First-principles data

Mg3InN3 [Pnma] by r2SCAN -> mass density 4.21 g/cm3, E_compound − E_competing phases 23 meV/atom, cohesive energy 3.79 eV/atom